{"compound": "Tl₂Sr₁₁Zn₂₃O₃₆", "space_group": "P1, #1", "method": "DFT-HSE06", "average volume per atom [A^3/atom]": 12.6}
{"compound": "Ag₃NbTe₄", "space_group": "P4̄3m, #215", "system": "neutral vacant Ag site, μ_Ag at the Ag-rich limit", "method": "r2SCAN+rVV10", "energy of formation [eV]": 0.82}
{"compound": "LuScSb₂(101̄2) surface", "space_group": "P3̄m1, #164", "method": "r2SCAN+rVV10", "work function [eV]": 4.12}
{"compound": "TlNbTeO₆", "space_group": "Ima2, #46", "method": "DFT-r2SCAN", "total magnetic moment per atom [μB/atom]": 0.00}
{"compound": "Cu₁₁Au₇Si₂", "space_group": "C2, #5", "method": "DFT-r2SCAN", "mass per unit volume [g/cm^3]": 12.79, "formation energy ΔE_cp relative to the most competing phases [meV atom⁻¹]": 31, "cohesive energy of the solid [eV/atom]": 3.84, "Fermi-level density of states [per eV per atom]": 0.28}
{"compound": "ordered MnCoNiSn₀.₅Ge₀.₅(100) surface", "space_group": "Pmmm, #47", "method": "DFT-r2SCAN", "γ_surf [J m-2]": 1.74}
{"compound": "Hf₃NiPt₂(310) surface", "space_group": "C2/c, #15", "system": "spin-paired calculation", "method": "DFT-r2SCAN", "γ_surf [J m-2]": 1.79}
{"compound": "ordered Hf₀.₈₇₅Ti₀.₁₂₅O₂", "space_group": "P1̄, #2", "method": "DFT-r2SCAN", "formation energy from the elements [eV/atom]": -3.73}
{"compound": "ScMgIr₂", "space_group": "Fm3̄m, #225", "method": "DFT-r2SCAN", "B_0 [GPa]": 169}
{"compound": "quicksilver", "space_group": "P4/mmm, #123", "method": "DFT-r2SCAN", "calculated band gap E_g [eV]": 0.00, "measured": "Hg (solid, R-3m): band gap = 0 eV (a metal, no gap)"}
{"compound": "NaLa₁₂Sn₂VO₂₄", "space_group": "R3, #146", "method": "DFT-HSE06", "calculated E_g (with SOC) [eV]": 1.54}
{"compound": "Li₁₂Mg₃Hf₂Zr₇N₁₈", "space_group": "Cm, #8", "method": "DFT-r2SCAN", "calculated band gap E_g [eV]": 2.21}
{"compound": "V₄Mo₃Tc", "space_group": "Pmmm, #47", "method": "DFT-r2SCAN", "total magnetic moment per atom [μB/atom]": 0.00}
{"compound": "LaCeO₂", "space_group": "P6̄m2, #187", "method": "DFT-r2SCAN", "total magnetic moment per atom [μB/atom]": 0.55}
{"compound": "Ti₄Ge₂N₃", "space_group": "P6₃/mmc, #194", "method": "a learned potential, on a structure that the potential relaxed and DFT didn't", "volume after relaxation with a machine-learning interatomic potential instead of DFT [A^3/atom]": 11.81, "energy of formation ΔE_f from a machine-learned interatomic potential at the geometry optimized with that potential rather than DFT [eV/atom]": -1.294, "ML-potential decomposition energy (negative if stable, structure relaxed by the potential and not by DFT) [meV atom⁻¹]": 47}
{"compound": "Ge₃Sb₄O₁₂", "space_group": "I4̄3d, #220", "method": "DFT-HSE06", "calculated direct gap E_g^dir [eV]": 4.82}